DFT results

According to PBE0-D3(BJ) on r2SCAN+rVV10 geometries, the reaction W-O + NH3 → W-NH2 + H-O of one molecule with one W-O bond in vitreous WO3 (typical W–O bond (1.7 Å) whose attacked W has 5 O neighbours and whose leaving O has 1 W neighbours) (remark: a learned potential made the glass; its cells are open ones, with large voids; the attacked bond doesn't fully break) has a calculated gap of the cell at Γ (at the transition state) of 3.45 eV and a calculated gap of the cell at Γ (in the product) of 4.13 eV.

At the PBE0-D3(BJ) on r2SCAN+rVV10 geometries level, the reaction In-O + NH3 → In-NH2 + H-O of one molecule with one In-O bond in amorphous In2O3 (at one 2.1 Å bond picked for a low transition state, with the attacked In bonded to 5 O, and the leaving O to 4 In at angles of 109°, 122° and 123° to the bond) (remark: a learned potential made the glass; leaves out any barrier to the bond's final parting) shows a calculated gap of the cell at Γ (at the transition state) of 2.92 eV.